{"formula": "amorphous HfO2 with 6.7 OH per 100 Å² of surface", "case": "reaction Hf(NO3)4 → Hf(NO3)3* + NO3* at a full inhibitor layer of aniline (bound by aniline + OH* → C6H6N* + H2O; 4.2 per nm²), 1.19 nm² periodic slab model", "xc": "HSE06-D3(BJ)//r2SCAN+rVV10", "remark": "not checked against measurements; a higher saddle may lie on the way; from a constrained structure, not a true saddle; one patch of a glass that a learned potential made", "saddle-point energy relative to the isolated reactants [eV]": 2.53, "change in transition-state energy on inhibition, inhibited minus uninhibited, most favourable site on each surface [eV]": 4.81}